Simulation summary

With HSE06 (VASP, on a learned potential's structure), we obtain for the oxygen diffusion step along O–Si(IV)–O at the interface between (001) silicon and SiO2 (model B, around site no. 16, with Si–O–Si angles of 143° and 152°) under a strain of +2.0% with total charge +1 a formation energy relative to the atom in crystalline Si and a host with the same charge of 4.27 eV and an energy change in the hop of 0.213 eV. With hybrid DFT (HSE06), we obtain for P hopping along Si³⁺-O-Si³⁺ at a Si(111)/SiO2 interface, model A (across 14: Si-O-Si 136°) at -7.0% strain with charge +1 a formation energy relative to the atom in crystalline Si and a host with the same charge of 3.00 eV, an energy change in the hop of 0.208 eV and a migration barrier of 0.85 eV.